[DFT (LDA)] MoP4 [C2/c], (001)-oriented surface, 8.2 Å thick film: work function φ = 5.24 eV
[optB86b-vdW] Ti2PtPdSi2 [Pmn21], (100)-oriented surface, 5.7 Å thick film: work function φ = 4.67 eV
[DFT-r2SCAN] Cs2PdPt2Se4 [Fmmm], (110) surface, 8.6 Å film: work function φ = 4.28 eV
[DFT-PBEsol] Ni4GeSi [Pmn21], (010)-oriented surface, 5.0 Å thick film: work function φ = 4.75 eV